First-principles data

| Compound | Symmetry | Case | Functional | Remark | Result |
|---|---|---|---|---|---|
| OH-terminated α-cristobalite SiO₂(101) with 4.9 single Si-OH groups per nm² | - | band of the antisymmetric Si-C stretch of CH3 bonded to Si (mixed with the motion of the slab's own bonds; rock of CH3 bonded to Si; 2 modes per cell) at the reacting site before the step O-SiMe3* + MoO2Cl2 → O-MoO2Cl* + SiMe3Cl (earlier: SiMe3(NMe2) binds at O-H and loses NMe2 as HNMe2), lateral cell size 1.6 nm² | GGA-PBEsol | not checked against measurements; less sure, as it couples to atoms that were held; rough, from few k-points | in-plane IR intensity per cell (x + y) 260 km/mol |
| monoclinic hafnium oxide | P2₁/c, no. 14 | nearest-neighbor La(Hf)–N(O) pair, charge -1, spin 1/2, on the O site with 4 Hf at a mean 2.20 Å, about C1 symmetry, nucleus: Hf with 6 O at 2.04 to 2.32 Å and 1 N at 2.17 Å, 2.17 Å from the atom with the most spin | HSE06 | this charge is never the stable one | site spin magnetisation (Voronoi-cell integration) -0.003 electrons; s contribution to the site's PAW-sphere spin magnetisation -0.001 electrons; atomic p spin population ρp (PAW sphere) -0.001 electrons; atomic d spin population ρd (PAW sphere) -0.003 electrons |